According to optB88-vdW//r²SCAN+rVV10, the reaction [C2H3O2]* + Mo(CO)6 → [C2H3O2]Mo(CO)5* + CO at a full inhibitor layer of acetic acid (bound by AcOH → C2H3O2* + ½ H2; 5.6 per nm²), less one molecule per cell, on bare (100) face of TiN (1.78 nm² cell) (remark: not checked against measurements; other bonds change too) has a reaction energy (from the separated reactants to the adsorbed products) of 0.07 eV. At the transition-state theory on HSE06-D3(BJ)//r²SCAN+rVV10 level, dicarbonyl(cyclopentadienyl)cobalt adsorbed on a full inhibitor layer of acetic acid (bound by AcOH + OH* → C2H3O2* + H2O; 3.4 per nm²) on a-SiO2 (4.1 OH/nm²) (1.45 nm² cell) (remark: not checked against measurements; one patch of a glass that a learned potential made; the slab has a lower form; with estimated vibrations) shows a Arrhenius activation energy of molecular desorption (250 °C) of 0.55 eV, a log10 of the rate constant of molecular desorption in s⁻¹ (150 °C) of 10.6, a log10 of the rate constant of molecular desorption in s⁻¹ (250 °C) of 11.9 and a log10 of the rate constant of molecular desorption in s⁻¹ (350 °C) of 12.7.